Calculated properties

When an In atom (neighbours O at 2.09, 2.10, 2.13, 2.30 and 2.38 Å; H at 1.81 Å; nearest metal Ga at 3.00 Å; 1.81 Å from the defect) at interstitial H (charge -1; as H on metal; nearest metals In at 1.8 Å, Ga at 1.9 Å, Ga at 2.6 Å, In at 2.7 Å and Ga at 3.2 Å) in amorphous indium gallium oxide with an atomic In:Ga ratio of 1:2 is calculated with LAK ΔSCF on r2SCAN geometries (remark: not checked against measurements; a learned potential made the glass; usually not the lowest form at this charge; without the cell's charged background, about 0.2 eV higher per unit of positive charge), the indium 3d core-level binding energy minus its mean value in the film without defects is -0.23 eV. We ran r2SCAN ΔSCF on an In atom (with a share of the trapped electrons; neighbours O at 2.18, 2.18, 2.18 and 2.21 Å; nearest metal In at 2.82 Å; 1.88 Å from the defect) at an O vacancy with one H 2.6 Å away (charge -1; as H on metal; the missing O was bonded to 2 In and 1 Ga; the metals nearest to the vacant site are In at 1.4 Å, In at 1.9 Å, Ga at 2.2 Å, In at 3.4 Å and In at 3.4 Å) in amorphous indium gallium oxide with an atomic In:Ga ratio of 2:1 (remark: not checked against measurements; a learned potential made the glass; metals trap two of the electrons, and in HSE06 such forms are almost never as stable as charge +1; without the cell's charged background, about 0.2 eV higher per unit of positive charge) and found that its indium 3d core-level binding energy minus its mean value in the film without defects is -0.23 eV. We ran LAK ΔSCF on r2SCAN geometries on an In atom (with a share of the trapped electrons; neighbours O at 2.09, 2.15 and 2.17 Å; nearest metal Zn at 2.60 Å; 4.52 Å from the defect) at interstitial H (charge -1; as a hydroxyl; nearest metals Zn at 2.4 Å, In at 2.6 Å, Ga at 2.6 Å, In at 2.7 Å and In at 2.9 Å) in a-InGaZnO (In:Ga:Zn = 3:1:1) (remark: not checked against measurements; a learned potential made the glass; metals trap two of the electrons, and in HSE06 such forms are almost never as stable as charge +1; includes a lasting rearrangement of the glass; without the cell's charged background, about 0.2 eV higher per unit of positive charge) and found that its indium 3d core-level binding energy minus its mean value in the film without defects is -0.31 eV. When an In atom (neighbours O at 2.07, 2.09, 2.09, 2.16 and 2.24 Å; nearest metal Zn at 2.98 Å; 2.87 Å from the defect) at interstitial H (charge +1; as a hydroxyl; nearest metals Ga at 2.5 Å, In at 2.6 Å, In at 2.6 Å, In at 2.9 Å and In at 3.1 Å) in amorphous In-Ga-Zn oxide (In:Ga:Zn = 5:1:3) is calculated with r2SCAN ΔSCF (remark: not checked against measurements; a learned potential made the glass; without the cell's charged background, about 0.2 eV higher per unit of positive charge), the indium 3d core-level binding energy minus its mean value in the film without defects is 0.21 eV.